First-principles data

We ran r2SCAN+rVV10 on CuAu-ordered Ga2SbAs (P-4m2) and found that its mean Bader charge (Ga) is 0.56 e, its mean Bader charge (Sb) is -0.40 e and its mean Bader charge (As) is -0.72 e.